{"formula": "ordered Hf0.25Zr0.75O2", "sg": "Pmm2, #25", "case": "uniaxially strained by -0.8% along [010]", "xc": "MACE-MPA-0 (machine-learned potential)", "strain energy E_s [meV/atom]": 0.381, "uniaxial stress σ (positive in tension) [GPa]": -1.319}
{"formula": "PbSrTi2O6", "sg": "P4mm, #99", "case": "uniaxially strained by -3% along [110]", "xc": "WC", "strain energy E_s [meV/atom]": 9.368, "uniaxial stress σ (positive in tension) [GPa]": -8.231}
{"formula": "hexagonal Li3P", "sg": "P63/mmc, #194", "case": "+0.5% isotropic strain within the (11-20) plane", "xc": "GGA-PBE", "strain energy E_s [meV/atom]": 0.215, "average of the two in-plane principal stresses (tension taken as positive) [GPa]": 0.495}
{"formula": "Ag2S", "sg": "Cmcm, #63", "case": "-1.5% isotropic strain within the (001) plane", "xc": "r²SCAN", "strain energy E_s [meV/atom]": 3.070, "average of the two in-plane principal stresses (tension taken as positive) [GPa]": -1.630}
{"formula": "ordered Sn0.2Si0.8", "sg": "Cm, #8", "case": "+2.4% isotropic strain within the (001) plane", "xc": "GFN1-xTB (tight binding)", "strain energy E_s [meV/atom]": 11.81, "average of the two in-plane principal stresses (tension taken as positive) [GPa]": 3.169}
{"formula": "MgZn2O3", "sg": "C2/m, #12", "case": "uniaxially strained by +1.6% along [100]", "xc": "rigid-ion Morse (force field)", "strain energy E_s [meV/atom]": 2.027, "uniaxial stress σ (positive in tension) [GPa]": 4.396}
{"formula": "alpha-Li3N", "case": "+0.5% isotropic strain within the (0001) plane", "xc": "SevenNet-l3i5+D3(BJ) (machine-learned potential)", "strain energy E_s [meV/atom]": 0.297, "average of the two in-plane principal stresses (tension taken as positive) [GPa]": 0.889}
{"formula": "Co3Cu4", "sg": "R-3m", "case": "+1% biaxial strain in the (0001) plane", "xc": "PET-OMat-S (machine-learned potential)", "strain energy E_s [meV/atom]": 2.367, "average of the two in-plane principal stresses (tension taken as positive) [GPa]": 3.304}
{"formula": "α-Si3N4", "sg": "P31c", "case": "-1.5% biaxial strain in the (0001) plane", "xc": "SevenNet-0 (machine-learned potential)", "strain energy E_s [meV/atom]": 6.664, "average of the two in-plane principal stresses (tension taken as positive) [GPa]": -6.848}
{"formula": "SnGeSi2O8", "sg": "C2", "case": "+3% biaxial strain in the (001) plane, other dimensions held", "xc": "PET-MAD-S 1.6 (machine-learned potential)", "strain energy E_s [meV/atom]": 3.274, "average of the two in-plane principal stresses (tension taken as positive) [GPa]": 1.100}
{"formula": "Al2NP", "sg": "R3m, #160", "case": "uniaxially strained by -0.5% along [1-100]", "xc": "r²SCAN", "strain energy E_s [meV/atom]": 0.213, "uniaxial stress σ (positive in tension) [GPa]": -0.863}
{"formula": "TiNbCo4", "sg": "F-43m, #216", "case": "-1.5% isotropic strain within the (001) plane", "xc": "SevenNet-l3i5 (machine-learned potential)", "strain energy E_s [meV/atom]": 3.987, "average of the two in-plane principal stresses (tension taken as positive) [GPa]": -3.420}
{"formula": "YScSi2O7", "sg": "C2, #5", "case": "+1.2% isotropic strain within the (001) plane", "xc": "PET-MAD-S 1.6 (machine-learned potential)", "strain energy E_s [meV/atom]": 2.440, "average of the two in-plane principal stresses (tension taken as positive) [GPa]": 2.634}
{"formula": "ordered TlGaSe0.5Te1.5", "sg": "Fmm2, #42", "case": "ε_biax = +2% in the (100) plane, all other strains zero", "xc": "PET-OMat-S (machine-learned potential)", "strain energy E_s [meV/atom]": 3.392, "average of the two in-plane principal stresses (tension taken as positive) [GPa]": 0.808}
{"formula": "vacancy-ordered double perovskite Rb2SnBr6", "sg": "Fm-3m", "case": "-0.75% biaxial strain in the (001) plane", "xc": "CHGNet 0.3.0+D3(BJ) (machine-learned potential)", "strain energy E_s [meV/atom]": 0.142, "average of the two in-plane principal stresses (tension taken as positive) [GPa]": -0.093}
{"formula": "hexagonal BaTiO3", "sg": "P63/mmc", "case": "+2.25% shear strain between [0001] and [1-100]", "xc": "rigid-ion Morse (force field)", "strain energy E_s [meV/atom]": 1.341, "τ_shear [GPa]": 1.436}
{"formula": "Ga6Se7", "sg": "P21/m, #11", "case": "ε_biax = +1.5% in the (001) plane, all other strains zero", "xc": "GGA-PBEsol", "strain energy E_s [meV/atom]": 3.404, "average of the two in-plane principal stresses (tension taken as positive) [GPa]": 1.873}
{"formula": "nitratine (NaNO3)", "sg": "R-3c", "case": "-0.75% biaxial strain in the (0001) plane", "xc": "GGA-PBE", "strain energy E_s [meV/atom]": 0.435, "average of the two in-plane principal stresses (tension taken as positive) [GPa]": -0.454}
{"formula": "Ba2TiSnO6", "sg": "P4/mmm", "case": "+1.5% uniaxial strain along [100], other dimensions held", "xc": "GGA-PBEsol", "strain energy E_s [meV/atom]": 2.394, "uniaxial stress σ (positive in tension) [GPa]": 4.065}
{"formula": "ordered Si0.5Ge0.5", "sg": "P-6m2, #187", "case": "+0.8% isotropic strain within the (10-10) plane", "xc": "GGA-PBE", "strain energy E_s [meV/atom]": 1.518, "average of the two in-plane principal stresses (tension taken as positive) [GPa]": 1.364}
{"formula": "MgSiO3", "sg": "C2/m, #12", "case": "+2.25% uniaxial deformation along [010], cell otherwise fixed", "xc": "SevenNet-0 (machine-learned potential)", "strain energy E_s [meV/atom]": 5.008, "uniaxial stress σ (positive in tension) [GPa]": 6.775}
{"formula": "CuIn2Sn2", "sg": "C2/c, #15", "case": "ε_biax = +1% in the (100) plane, all other strains zero", "xc": "SevenNet-l3i5 (machine-learned potential)", "strain energy E_s [meV/atom]": 1.485, "average of the two in-plane principal stresses (tension taken as positive) [GPa]": 0.952}
{"formula": "costibite CoSbS", "sg": "Pmn21", "case": "-2% biaxial strain in the (100) plane", "xc": "GGA-PBEsol", "strain energy E_s [meV/atom]": 11.51, "average of the two in-plane principal stresses (tension taken as positive) [GPa]": -5.716}
{"formula": "TaNbO5", "sg": "Pmn21, #31", "case": "uniaxially strained by +0.5% along [010]", "xc": "MACE-MPA-0 (machine-learned potential)", "strain energy E_s [meV/atom]": 0.228, "uniaxial stress σ (positive in tension) [GPa]": 0.997}